When substitutional Cl_Ti at the coincidence-site interface of C54-structure TiSi$_{2}$(001) with wurtzite-structure AlN(000-1) terminated by N (one solute atom per 0.79 nm², matched at 4:9 surface cells, rotated by 0.1°, AlN strained by 2.5% and 1.9%, with a the shortest axis and c the longest) is calculated with PBEsol (remark: not checked against measurements; an idealized interface, with no sites tried inside the AlN; the solute relaxes over 1 Å off that site), the segregation energy at the most stable site, relative to a substitutional site in bulk TiSi$_{2}$ (negative = favorable segregation) is -3.05 eV.
When substitutional Ta on Si sites at the (113) twin boundary of C54-TiSi$_{2}$ (substituting on the most compressed Si site, one solute atom per 0.72 nm², with a the shortest axis and c the longest) is calculated with r2SCAN (remark: not checked against measurements; the solute relaxes over 1 Å off that site), the segregation energy relative to a substitutional site in bulk TiSi$_{2}$ (negative = favorable segregation) is 0.16 eV.
We ran RPBE on P-for-Ti substitutional defect at the coincidence heterointerface between C54 TiSi$_{2}$(001) and Ru(0001) (one solute atom per 0.79 nm², matched at 1:3 surface cells, rotated by 29.9°, Ru strained by 2% and 1.4%, with a the shortest axis and c the longest) (remark: not checked against measurements; an idealized interface, with no sites tried inside the Ru) and found that its segregation energy at the most stable site, relative to a substitutional site in bulk TiSi$_{2}$ (negative = favorable segregation) is -1.85 eV.
When Co substituting for Si at the coincidence interface of C54 TiSi2(001) with Ti-terminated TiN(111) (substituting on the most open Si site, one solute atom per 1.38 nm², matched at 7:19 surface cells, rotated by 4.2°, TiN strained by -3.1% and -3.6%, with a the shortest axis and c the longest) is calculated with r2SCAN (remark: not checked against measurements; an idealized interface, with no sites tried inside the TiN; may depend strongly on the coverage; the host has moments that may be an artifact; the interface was relaxed in a higher electronic state), the segregation energy relative to a substitutional site in bulk TiSi$_{2}$ (negative = favorable segregation) is -0.80 eV.
When Co-for-Si substitution at the coherent TiSi$_{2}$(C54)(001)/O-terminated SiO$_{2}$(α-quartz)(0001) interface (one solute atom per 0.59 nm², matched at 1:1 surface cells, rotated by 0.1°, SiO2 strained by -2.9% and -3.4%, with a the shortest axis and c the longest) is calculated with RPBE (remark: not checked against measurements; an idealized interface, with no sites tried inside the SiO2), the segregation energy at the most stable site, relative to a substitutional site in bulk TiSi$_{2}$ (negative = favorable segregation) is -1.66 eV.
When substitutional Cl_Si at the coincidence-site interface of C54-structure TiSi$_{2}$(001) with bcc-Ta(110) (one solute atom per 1.18 nm², matched at 6:15 surface cells, rotated by 10.7°, Ta strained by 1.6% and 0.2%, with a the shortest axis and c the longest) is calculated with RPBE (remark: not checked against measurements; an idealized interface, with no sites tried inside the Ta), the segregation energy at the most stable site, relative to a substitutional site in bulk TiSi$_{2}$ (negative = favorable segregation) is -0.97 eV.
We ran r2SCAN+rVV10 on Sb in place of Si at the coincidence-lattice heterointerface of C54 TiSi$_{2}$(001) and a graphene bilayer (substituting on the most compressed Si site, one solute atom per 0.59 nm², matched at 1:4 surface cells, rotated by 0.1°, graphene strained by -2.8% and -3.4%, with a the shortest axis and c the longest) (remark: not checked against measurements; an idealized interface, with no sites tried inside the graphene) and found that its segregation energy relative to a substitutional site in bulk TiSi$_{2}$ (negative = favorable segregation) is 0.37 eV.